First-principles data

We ran ωB97M-V/C-PCM//B3LYP-D4 on Si–C bond hydrolysis of the low-k SiCOH model cluster Si(OH)F2-CH3 in liquid water (+3 explicit H2O, pure H2O, associative) (remark: this method missed its lab check; the change with temperature is unreliable) and found that its log10 k (Eyring, per bond, k in s⁻¹, 80 °C, pure water) is -14.3 and its log10 k (Eyring, per bond, k in s⁻¹, 160 °C, pure water) is -10.8.
When the Ge–Si oxidation reaction between HO2⁻ and the Ge(SiH3)2(OH)–SiH3 molecular cluster model of SiGe in aqueous solution (explicit solvation by 3 extra waters, 1 molar etchant, oxidation in more than one elementary step) is calculated with PBE0-D3(BJ)/SMD//B3LYP-D4 (remark: this method missed its lab check; the change with temperature is unreliable; ωB97M-V's barriers for Ge and SiGe are far above those from measured etch rates), the log10 of the Eyring rate constant per bond (s⁻¹) at 80 °C and 1 M etchant is 6.1.
We ran ωB97M-V/C-PCM//B3LYP-D4 on aqueous B-O scission with F⁻ as the etching species (B(OH)2-OB(OH)2 cluster for B2O3) (explicit solvation by 3 further H2O, 1 mol dm⁻³ etchant, by an associative mechanism) (remark: this method missed its lab check; the change with temperature is unreliable) and found that its log10 of the Eyring rate constant per bond (s⁻¹) at 80 °C and 1 M etchant is 1.8.
We ran LC-ωPBE-D3(BJ)/SMD//B3LYP-D4 on the reaction in which aqueous H2O2 retains its O–O bond while splitting the Nb–N bond of a NbO(OH)2-NHNbO(OH)2 cluster mimicking an oxidized niobium nitride surface (extra explicit waters: 3, etchant: 1 M, path: new group binds to the metal first) (remark: this method missed its lab check; the change with temperature is unreliable; rough, as its top isn't a saddle; the metal has fewer neighbors than in many solids, so may react far more easily than its film; the metal may hold too few waters; ωB97M-V's barriers on metals are below measured ones; forms with a further bridge, which can be much lower, were left out) and found that its log10 of the Eyring rate constant per bond (s⁻¹) at 80 °C and 1 M etchant is 7.2.
We ran r2SCAN-D4/SMD//B3LYP-D4 on the scission of the Si-N bond of Si(NH2)3-NHSiH3 (a Si3N4 model cluster) by H2F3⁻ in aqueous solution (explicit solvation by 3 further H2O, 1 mol dm⁻³ etchant, by an associative mechanism) (remark: this method missed its lab check; the change with temperature is unreliable; probably overstates the barrier, as another protonated group would leave first; ωB97M-V's Si-N barriers are far below those from measured etch rates) and found that its log10 of the Eyring rate constant per bond (s⁻¹) at 80 °C and 1 M etchant is 7.8.
We ran ωB97M-V/C-PCM//B3LYP-D4 on HF-mediated Si–O bond scission in the SiO2 model cluster Si(OSiH3)(OH)2-OSiH3 in water (explicit solvation by 4 further H2O, 1 mol dm⁻³ etchant, by an associative mechanism) (remark: this method missed its lab check; the change with temperature is unreliable) and found that its log10 of the Eyring rate constant per bond (s⁻¹) at 80 °C and 1 M etchant is 0.7.
When the aqueous cleavage of the Si-H bond of Si(OSiH3)3-H (a cluster model of silicon's native oxide) by F⁻ with NH4⁺ (microsolvated by 3 additional H2O, c(preassociated etchant) = 1 mol/L, associative path) is calculated with PBE0-D3(BJ)/SMD//B3LYP-D4 (remark: this method missed its lab check; the change with temperature is unreliable; B3LYP-D4 and ωB97M-V disagree, so the saddle may be misplaced), the decadic logarithm of the Eyring–Polanyi rate per bond in s⁻¹ at 80 °C with the pre-formed etchant complex at 1 mol dm⁻³ is 0.5.
When the splitting of the Si–O linkage of Si(NHSiH3)2(OH)-OSiH3 (a molecular model of silicon oxynitride) by a molecule of H3PO4 in aqueous media (explicit solvation by 3 further H2O, 1 mol dm⁻³ etchant, by an associative mechanism) is calculated with r2SCAN-D4/SMD//B3LYP-D4 (remark: this method missed its lab check; the change with temperature is unreliable), the log10 of the Eyring rate constant per bond (s⁻¹) at 80 °C and 1 M etchant is 2.4 and the log10 of the Eyring rate constant per bond (s⁻¹) at 160 °C and 1 M etchant is 2.0.
When Si–O bond cleavage in Si(OSiH3)2(OH)-OSiH3 (SiO2 cluster model) by HF with H3PO4 in aqueous solution (microsolvated by 3 additional H2O, c(preassociated etchant) = 1 mol/L, associative path) is calculated with PBE0-D3(BJ)/SMD//B3LYP-D4 (remark: this method missed its lab check; the change with temperature is unreliable), the decadic logarithm of the Eyring–Polanyi rate per bond in s⁻¹ at 80 °C with the pre-formed etchant complex at 1 mol dm⁻³ is 1.2 and the decadic logarithm of the Eyring–Polanyi rate per bond in s⁻¹ at 160 °C with the pre-formed etchant complex at 1 mol dm⁻³ is 1.3.
We ran ωB97M-V/C-PCM//B3LYP-D4 on Si–Si oxidation by HO2⁻(aq) in silicon modeled as the Si(SiH3)2(OH)-SiH3 cluster (explicit solvation by 6 extra waters, 1 molar etchant, oxidation in more than one elementary step) (remark: this method missed its lab check; the change with temperature is unreliable) and found that its log10 of the Eyring rate constant per bond (s⁻¹) at 80 °C and 1 M etchant is 7.8.
We ran r2SCAN-D4/SMD//B3LYP-D4 on B-N bond breaking by H2O in the water-solvated B(OH)2-NHSiH3 cluster model of SiBN (+3 explicit H2O, pure H2O, associative) (remark: this method missed its lab check; the change with temperature is unreliable) and found that its log10 k (Eyring, per bond, k in s⁻¹, 80 °C, pure water) is 1.8 and its log10 k (Eyring, per bond, k in s⁻¹, 160 °C, pure water) is 2.1.
We ran ωB97M-V/C-PCM//B3LYP-D4 on the aqueous cleavage of the B-O bond of [B(OH)F2-OSiH3]⁻ (a cluster model of borosilicate glass) by HF with H3O⁺ (3 further explicit waters, etchant at 1 mol/L, its parts already together, dissociative path) (remark: this method missed its lab check; the change with temperature is unreliable) and found that its decadic logarithm of the Eyring–Polanyi rate per bond in s⁻¹ at 80 °C with the pre-formed etchant complex at 1 mol dm⁻³ is 8.2.
We ran ωB97M-V/C-PCM//B3LYP-D4 on the scission of the Si-N bond of Si(NH2)2F-NHSiH3 (a Si3N4 model cluster) by HF2⁻ in aqueous solution (no further explicit waters, etchant at 1 mol/L, associative path) (remark: this method missed its lab check; the change with temperature is unreliable; probably overstates the barrier, as another protonated group would leave first; with so few waters the separated reactants lie too high, so the etchant seems too reactive; ωB97M-V's Si-N barriers are far below those from measured etch rates) and found that its log10 of the Eyring rate constant per bond (s⁻¹) at 80 °C and 1 M etchant is 6.0.
We ran ωB97M-V/C-PCM//B3LYP-D4 on the aqueous cleavage of the Si-N bond of Si(NHSiH3)2F-NHSiH3 (a cluster model of silicon nitride) by HCl (3 further explicit waters, etchant at 1 mol/L, its parts already together, associative path) (remark: this method missed its lab check; the change with temperature is unreliable; ωB97M-V's Si-N barriers are far below those from measured etch rates) and found that its decadic logarithm of the Eyring–Polanyi rate per bond in s⁻¹ at 80 °C with the pre-formed etchant complex at 1 mol dm⁻³ is 1.1.
We ran ωB97M-V/C-PCM//B3LYP-D4 on HF2⁻-mediated Ge–O bond scission in the GeO2 model cluster GeF3-OGe(OH)3 in water (explicit solvation by 3 further H2O, 1 mol dm⁻³ etchant, by an associative mechanism) (remark: this method missed its lab check; the change with temperature is unreliable) and found that its log10 of the Eyring rate constant per bond (s⁻¹) at 80 °C and 1 M etchant is 7.2.
When hydrolytic cleavage of the silicon–oxygen bond of the SiO2 model compound SiF3-OSiF3 by H3O⁺ in aqueous acid (explicit solvation by 3 further H2O, 1 mol dm⁻³ etchant, by an associative mechanism) is calculated with r2SCAN-D4/SMD//B3LYP-D4 (remark: this method missed its lab check; the change with temperature is unreliable; probably too high, as the hydronium must stay beside the bond), the log10 of the Eyring rate constant per bond (s⁻¹) at 80 °C and 1 M etchant is 2.5 and the log10 of the Eyring rate constant per bond (s⁻¹) at 160 °C and 1 M etchant is 2.5.